DFT results

| Crystal | Case | Method | Remark | Shortest bond from adsorbate F to surface Zn [angstrom] | Shortest bond from adsorbate Mo to surface O [angstrom] | Minimum H-bond length, surface O-H···F (H···acceptor distance) [angstrom] | Largest adsorption-induced change in Mo-F bond length [angstrom] |
|---|---|---|---|---|---|---|---|
| MoF6 adsorbed on hydroxylated wurtzite ZnO(0001), with 5.6 bridging OH per nm² | coverage 0.92 per nm², intact | r2SCAN+rVV10 | partly dissociated, with a bond stretched by over 18%; the slab has an unscreened polarization field; a bond of the surface opens | 2.15 | 1.71 | 1.69 | 0.349 |